{"formula": "a-InGaZnO4", "case": "O atom (bonded to 2 In and 1 Zn; 2.86 Å from the defect) at interstitial H (charge +1; as a hydroxyl; nearest metals Ga at 2.4 Å, In at 2.6 Å, Ga at 2.8 Å, Ga at 2.9 Å and Zn at 3.0 Å)", "xc": "HSE06 on r2SCAN geometries", "remark": "such values missed their lab check; a learned potential made the glass; includes a lasting rearrangement of the glass", "electric quadrupole coupling constant C_Q of the O-17 nucleus [MHz]": 5.37}